According to HSE, AgAlSiS4 in C2 has a calculated density of 3.113 g/cc, a mean distance to the closest neighbouring atom of 2.191 angstrom, a unit-cell parameter a of 8.082 angstrom, a length of lattice vector b of 9.584 angstrom, a cell parameter along the c axis of 12.69 angstrom and an angle β between the conventional lattice vectors a and c of 108.5 degrees.
At the r²SCAN level, MoSi2-type Zr2Cu shows a calculated density of 7.047 g/cc, a mean distance to the closest neighbouring atom of 2.854 angstrom, a unit-cell parameter a of 3.220 angstrom, a cell parameter along the c axis of 11.18 angstrom and a ⟨d_NN⟩ (Cu site, 12-fold coordination) of 2.976 angstrom. When it is measured, a = 3.227, c = 11.206 Å (C11b).
At the r²SCAN+rVV10 level, Mo2ZrSnS8 in P2/m shows a calculated density of 4.431 g/cc, a mean distance to the closest neighbouring atom of 2.419 angstrom, a unit-cell parameter a of 5.829 angstrom, a length of lattice vector b of 6.984 angstrom, a cell parameter along the c axis of 6.064 angstrom and an angle β between the conventional lattice vectors a and c of 91.66 degrees.
According to r²SCAN, Hf5MoCo4 in P4/mmm has a calculated density of 12.42 g/cc, a mean distance to the closest neighbouring atom of 2.758 angstrom, a unit-cell parameter a of 3.196 angstrom, a cell parameter along the c axis of 16.03 angstrom and a ⟨d_NN⟩ (Co site, 8-fold coordination) of 2.759 angstrom.